DFT results

At the MACE-MPA-0 (machine-learned potential) level, a neutral niobium vacancy (site 2 of 3) in monoclinic TiNb3Hf3C7 (space group Cm) (42-atom supercell, elemental reference states) shows an E_form of 5.76 eV.

At the HSE06 level, the neutral titanium self-interstitial in rhombohedral Ag3Ti3S8 (space group R-3m) (28-atom supercell, elemental reference states) (remark: doubtful: it includes the strain energy of another functional's geometry) shows an E_form of -3.32 eV.

According to PET-MAD-S 1.6 (machine-learned potential), a neutral Ga vacancy (site 1 of 3) in Y2Pd3CuGa4 (space group P-4m2) (30-atom cell, from the pure elements) (remark: doubtful: it relaxed to a cell whose proportions differ from the given one's by over 8%) has an E_form of 1.13 eV.

At the MACE-MPA-0 (machine-learned potential) level, a neutral Y-on-Nb antisite in Y2Nb2C3 (space group P-1) (35-atom cell, from the pure elements) shows an E_form of 0.96 eV.

According to r2SCAN+D4, a neutral cadmium vacancy in orthorhombic Cd2MgSSe2 (space group Immm) (30-atom supercell, elemental reference states) (remark: doubtful: it includes the strain energy of another functional's geometry) has an E_form of 3.01 eV.

According to SOGGA, a neutral Y vacancy in YRh2NiSi2 (space group Imma) (36-atom cell, from the pure elements) (remark: doubtful: it includes the strain energy of another functional's geometry) has an E_form of 4.20 eV.

According to rVV10, a neutral sulfur vacancy (site 6 of 7) in monoclinic TiHf3S7Se (space group Cm) (36-atom supercell, elemental reference states) has an E_form of 3.13 eV.

According to GGA-PBEsol, a neutral Si vacancy (5-fold site) in MgLa2Rh4Si3 (space group P-4m2) (30-atom cell, from the pure elements) has an E_form of 3.50 eV.

At the GGA-PBEsol level, neutral hydrogen at an interstitial site in hexagonal AlCo6Ta (space group P-6m2) (24-atom supercell, elemental reference states) shows an E_form of -0.40 eV.

At the HSE06 level, a neutral yttrium vacancy in cubic Ru4YLa (space group F-43m) (24-atom supercell, elemental reference states) (remark: doubtful: it includes the strain energy of another functional's geometry) shows an E_form of 3.01 eV.

According to GGA-PBEsol, neutral lithium at an interstitial site in triclinic ordered Si0.5Ge0.5 (space group P-1) (in the silicon-rich limit, using a cell of 32 atoms) has an E_form of 0.22 eV.

According to LDA, a neutral C interstitial in Pd9AgSn2 (space group P4/mmm) (24-atom cell, from the pure elements) (remark: doubtful: it includes the strain energy of another functional's geometry) has an E_form of 0.93 eV.

According to r²SCAN, a neutral gallium vacancy in orthorhombic Ga2MgCa5 (space group Fmmm) (32-atom supercell, elemental reference states) has an E_form of 1.39 eV.

According to r2SCAN+SOC, a neutral Ge-on-Si antisite (next to 2 Ge and 2 Si) in SnGeSi6 (space group Amm2) (64-atom cell, from the pure elements) (remark: doubtful: it includes the strain energy of another functional's geometry) has an E_form of -0.08 eV.

According to GGA-PBEsol, a neutral aluminum antisite on the arsenic site (site 1 of 4) in triclinic Al5InP2As4 (space group P1) (24-atom supercell, elemental reference states) (remark: doubtful) has an E_form of 3.55 eV.

According to LDA, a neutral selenium vacancy (site 6 of 6) in triclinic Sn2Pb5Se6Te (space group P1) (28-atom supercell, elemental reference states) (remark: doubtful: it includes the strain energy of another functional's geometry) has an E_form of 2.36 eV.